| compound | symmetry | method | result |
|---|---|---|---|
| CdHg3ZnTe5 | R3m, #160 | DFT-PBEsol | G_Hill 15.07 GPa; Hill-averaged Young's modulus 40.47 GPa; elastic constant C11 66.21 GPa; elastic constant C12 32.61 GPa; elastic constant C13 28.82 GPa; elastic constant C33 73.26 GPa |
| Ti2Sn2TeS3Se4 | P1, #1 | MACE-MPA-0 (machine-learned potential) | G_Hill 7.27 GPa; Hill-averaged Young's modulus 16.85 GPa; highest zone-center phonon frequency of the computed cell 354.3 cm^-1; mixing enthalpy with respect to C2 TiSnS2Se2 and C2 TiSnTe2Se2 -1.831 meV atom⁻¹; Poisson's ratio ν_H in the Hill approximation 0.160; polycrystalline longitudinal elastic wave velocity v_l 2.155 km s⁻¹ |
| Zr3As4 | I-43d, #220 | PET-OMat-S (machine-learned potential) | G_Hill 46.92 GPa; Hill-averaged Young's modulus 123.4 GPa; elastic constant C11 179.0 GPa; elastic constant C12 77.51 GPa; elastic constant C44 44.53 GPa; Poisson's ratio ν_H in the Hill approximation 0.315 |
| Hf3V3C2N4 | P3m1, #156 | MACE-MPA-0 (machine-learned potential) | G_Hill 131.0 GPa; Hill-averaged Young's modulus 334.5 GPa; elastic constant C11 431.1 GPa; elastic constant C12 166.2 GPa; elastic constant C13 166.9 GPa; elastic constant C33 391.0 GPa |
| ZrNb2WP4 | Pmm2, #25 | PET-OMat-S (machine-learned potential) | G_Hill 90.88 GPa; Hill-averaged Young's modulus 231.9 GPa; Poisson's ratio ν_H in the Hill approximation 0.276; polycrystalline longitudinal elastic wave velocity v_l 6.280 km s⁻¹; aggregate shear-wave velocity V_S 3.495 km s⁻¹; θ_D from elastic constants 456.9 K |
| Li2SiS3 | Cc, #9 | LC-ωPBE | G_Hill 19.66 GPa; Hill-averaged Young's modulus 50.80 GPa; highest zone-center phonon frequency of the computed cell 627.0 cm^-1; Poisson's ratio ν_H in the Hill approximation 0.292; polycrystalline longitudinal elastic wave velocity v_l 5.769 km s⁻¹; aggregate shear-wave velocity V_S 3.128 km s⁻¹ |
| SnSi4C5 | I-4, #82 | PET-OMAD-S (machine-learned potential) | G_Hill 143.8 GPa; Hill-averaged Young's modulus 346.7 GPa; elastic constant C11 357.6 GPa; elastic constant C12 98.01 GPa; elastic constant C13 130.5 GPa; elastic constant C33 331.6 GPa |
| BaHfN2 | I-42d, #122 | SevenNet-0+D3(BJ) (machine-learned potential) | G_Hill 22.45 GPa; Hill-averaged Young's modulus 61.33 GPa; elastic constant C11 156.6 GPa; elastic constant C12 72.21 GPa; elastic constant C13 76.69 GPa; elastic constant C33 65.34 GPa |
| ScTiMn4 | F-43m | PET-OMat-S (machine-learned potential) | G_Hill 29.53 GPa; Hill-averaged Young's modulus 83.62 GPa; elastic constant C11 205.5 GPa; elastic constant C12 145.7 GPa; elastic constant C44 29.28 GPa; Poisson's ratio ν_H in the Hill approximation 0.416 |
| TlPS2Se2 | P1, #1 | PET-MAD-S 1.6 (machine-learned potential) | G_Hill 10.80 GPa; Hill-averaged Young's modulus 27.30 GPa; Poisson's ratio ν_H in the Hill approximation 0.264; polycrystalline longitudinal elastic wave velocity v_l 2.714 km s⁻¹; aggregate shear-wave velocity V_S 1.536 km s⁻¹; θ_D from elastic constants 168.2 K |
| Ta2W4Nb | R-3m | DFT-PBEsol | G_Hill 103.0 GPa; Hill-averaged Young's modulus 273.8 GPa; elastic constant C11 399.0 GPa; elastic constant C12 197.8 GPa; elastic constant C13 207.3 GPa; elastic constant C33 384.4 GPa |
| NaLiO2 | P63/mmc, #194 | SevenNet-0 (machine-learned potential) | G_Hill 24.06 GPa; Hill-averaged Young's modulus 61.39 GPa; elastic constant C11 90.27 GPa; elastic constant C12 32.48 GPa; elastic constant C13 26.13 GPa; elastic constant C33 66.79 GPa |
| W3B2 | P4/mbm, #127 | PET-OMat-S (machine-learned potential) | G_Hill 163.4 GPa; Hill-averaged Young's modulus 419.1 GPa; elastic constant C11 525.8 GPa; elastic constant C12 189.8 GPa; elastic constant C13 237.3 GPa; elastic constant C33 502.7 GPa |
| In2PBi | I-42d, #122 | PET-OMAD-S (machine-learned potential) | G_Hill 19.80 GPa; Hill-averaged Young's modulus 51.88 GPa; elastic constant C11 63.90 GPa; elastic constant C12 38.10 GPa; elastic constant C13 36.69 GPa; elastic constant C33 59.31 GPa |
| V5Ag | Cmmm, #65 | PET-OMAD-S (machine-learned potential) | G_Hill 64.33 GPa; Hill-averaged Young's modulus 171.7 GPa; Poisson's ratio ν_H in the Hill approximation 0.335; polycrystalline longitudinal elastic wave velocity v_l 5.907 km s⁻¹; aggregate shear-wave velocity V_S 2.946 km s⁻¹; θ_D from elastic constants 412.9 K |
| Cs4K2Rb2SeS3 | Fmm2, #42 | HISS | G_Hill 5.82 GPa; Hill-averaged Young's modulus 15.63 GPa; highest zone-center phonon frequency of the computed cell 171.4 cm^-1; mixing enthalpy with respect to P-4m2 Cs2KRbS2 and P-4m2 Cs2KRbSe2 1.891 meV atom⁻¹; Poisson's ratio ν_H in the Hill approximation 0.342; polycrystalline longitudinal elastic wave velocity v_l 2.774 km s⁻¹ |
| PtS2 (platinum disulfide) | Fd-3m, #227 | DFT (r2SCAN) | G_Hill 30.44 GPa; Hill-averaged Young's modulus 78.10 GPa; elastic constant C11 86.32 GPa; elastic constant C12 46.82 GPa; elastic constant C44 40.67 GPa |
| CoRu7 | Fm-3m, #225 | PET-OMat-S (machine-learned potential) | G_Hill 165.2 GPa; Hill-averaged Young's modulus 414.5 GPa; elastic constant C11 422.9 GPa; elastic constant C12 210.2 GPa; elastic constant C44 222.0 GPa; Poisson's ratio ν_H in the Hill approximation 0.254 |
| Ba2Bi2O2Te3 | C2/m, #12 | MACE-MPA-0 (machine-learned potential) | G_Hill 17.83 GPa; Hill-averaged Young's modulus 44.15 GPa; Poisson's ratio ν_H in the Hill approximation 0.238; polycrystalline longitudinal elastic wave velocity v_l 2.827 km s⁻¹; aggregate shear-wave velocity V_S 1.657 km s⁻¹; θ_D from elastic constants 173.2 K |
| Sc3ZnS | Pm-3m, #221 | PET-OMAD-S (machine-learned potential) | G_Hill 41.08 GPa; Hill-averaged Young's modulus 104.4 GPa; elastic constant C11 196.4 GPa; elastic constant C12 15.48 GPa; elastic constant C44 22.67 GPa; Poisson's ratio ν_H in the Hill approximation 0.271 |
| MgZrAuPd | F-43m, #216 | PET-OMat-S (machine-learned potential) | G_Hill 25.24 GPa; Hill-averaged Young's modulus 70.58 GPa; elastic constant C11 139.4 GPa; elastic constant C12 104.0 GPa; elastic constant C44 32.04 GPa; Poisson's ratio ν_H in the Hill approximation 0.398 |
| YCuAl5 | P4/mmm, #123 | MACE-MPA-0 (machine-learned potential) | G_Hill 57.86 GPa; Hill-averaged Young's modulus 139.9 GPa; elastic constant C11 156.9 GPa; elastic constant C12 32.60 GPa; elastic constant C13 43.67 GPa; elastic constant C33 169.6 GPa |
| HfTiMo2N4 | P2/m, #10 | PET-MAD-S 1.6 (machine-learned potential) | G_Hill 170.9 GPa; Hill-averaged Young's modulus 423.9 GPa; Poisson's ratio ν_H in the Hill approximation 0.240; polycrystalline longitudinal elastic wave velocity v_l 7.282 km s⁻¹; aggregate shear-wave velocity V_S 4.257 km s⁻¹; θ_D from elastic constants 643.0 K |
| TiPtS2Se2 | P-3m1 | HSE06+D3(BJ) | G_Hill 41.15 GPa; Hill-averaged Young's modulus 98.87 GPa; elastic constant C11 177.1 GPa; elastic constant C12 45.71 GPa; elastic constant C13 25.69 GPa; elastic constant C33 49.00 GPa |
| Al5P3AsSb | R3m, #160 | PET-MAD-S 1.6 (machine-learned potential) | G_Hill 39.70 GPa; Hill-averaged Young's modulus 100.2 GPa; elastic constant C11 126.7 GPa; elastic constant C12 43.72 GPa; elastic constant C13 36.12 GPa; elastic constant C33 147.6 GPa |
| NaZnP | P-6m2, #187 | MACE-MPA-0+D3(BJ) (machine-learned potential) | G_Hill 27.91 GPa; Hill-averaged Young's modulus 71.46 GPa; elastic constant C11 142.4 GPa; elastic constant C12 68.05 GPa; elastic constant C13 15.70 GPa; elastic constant C33 64.61 GPa |
| In4GaSb5 | Imm2 | PET-OMAD-S (machine-learned potential) | G_Hill 20.41 GPa; Hill-averaged Young's modulus 52.55 GPa; Poisson's ratio ν_H in the Hill approximation 0.288; Vickers hardness (empirical model) 3.081 GPa; polycrystalline longitudinal elastic wave velocity v_l 3.475 km s⁻¹; aggregate shear-wave velocity V_S 1.897 km s⁻¹ |
| In2Ga3AsSb4 | R3m | PET-OMat-S+D3(BJ) (machine-learned potential) | G_Hill 24.08 GPa; Hill-averaged Young's modulus 61.96 GPa; elastic constant C11 84.07 GPa; elastic constant C12 32.48 GPa; elastic constant C13 26.80 GPa; elastic constant C33 95.21 GPa |
| ScIn2N3 | P3m1, #156 | PET-MAD-S 1.6 (machine-learned potential) | G_Hill 51.16 GPa; Hill-averaged Young's modulus 136.3 GPa; elastic constant C11 225.2 GPa; elastic constant C12 100.9 GPa; elastic constant C13 80.83 GPa; elastic constant C33 242.3 GPa |
| BaMgAg2Zn | Imm2 | PET-MAD-S 1.6 (machine-learned potential) | G_Hill 12.32 GPa; Hill-averaged Young's modulus 33.58 GPa; Poisson's ratio ν_H in the Hill approximation 0.362; polycrystalline longitudinal elastic wave velocity v_l 3.089 km s⁻¹; aggregate shear-wave velocity V_S 1.436 km s⁻¹; θ_D from elastic constants 165.6 K |
| Sc2BaSnO6 | R3, #146 | MACE-MPA-0 (machine-learned potential) | G_Hill 57.83 GPa; Hill-averaged Young's modulus 150.2 GPa; elastic constant C11 236.7 GPa; elastic constant C12 92.24 GPa; elastic constant C13 72.36 GPa; elastic constant C33 185.9 GPa |
| PdCuZnAl | P4mm, #99 | PET-OMat-S (machine-learned potential) | G_Hill 38.78 GPa; Hill-averaged Young's modulus 105.4 GPa; elastic constant C11 142.0 GPa; elastic constant C12 117.6 GPa; elastic constant C13 115.4 GPa; elastic constant C33 141.9 GPa |